DFT results

Within r²SCAN+rVV10, the reaction NH3 → NH2* + H* (dissociative adsorption) on bare β-Ga2O3(010) surface (1.37 nm² surface cell) is found to have a H–O distance for the bond formed in the reaction, in the product of 0.96 Å and a N–Ga distance for the bond formed in the reaction, in the product of 2.01 Å.